DFT results

At the LDA (VWN) level, cubic calcium lutetium oxide CaLu2O4 (space group Fd-3m) (remark: doubtful) shows an orientationally averaged effective hole mass (harmonic average) of 1.639 m₀.
At the r²SCAN level, tetragonal Ra-Cr-Bi compound RaCr2Bi2 (space group I4/mmm) (at 1.5 GPa) shows a calculated bandgap of 0.00 eV.
At the r²SCAN level, monoclinic Co-Pd-Ni compound Co2Pd2Ni3 (space group C2/m) shows a magnetic moment per atom of 0.96 μ_B/atom.
At the r²SCAN level, orthorhombic Ru-Co-Rh compound Ru3Co2Rh3 (space group Pmm2) (at 5 GPa) shows a magnetic moment per atom of 0.55 μ_B/atom.
According to OFR2, tetragonal Li2MgSe4Si (space group I-42m) has an average volume per atom of 22.9 Å3/atom.
At the r²SCANh level, tetragonal sodium lanthanum titanium oxide NaLaTi2O6 (space group P4/mmm) shows a calculated bandgap of 3.25 eV.
According to PBEsol+SOC, hexagonal cesium lanthanum telluride CsLaTe2 (space group P6_3/mmc) has an electron effective mass of 0.52 m₀.
According to AM05, rhombohedral Pd-Cu compound Pd6Cu (space group R-3) has an average volume per atom of 14.1 Å3/atom.